Computed values

Within r²SCAN, the HfTaSi(311) surface (Fmmm) is found to have a work function of 4.24 eV.
Within r²SCAN, the La2PdCu3(113) surface (Fmmm) is found to have a work function of 3.06 eV.